DFT results

crystal  space group  functional  calculated minimum direct gap minus fundamental gap from G0W0, excluding exciton binding [eV]
YSc₃O₆  Ia-3  G0W0@r2SCAN  0.06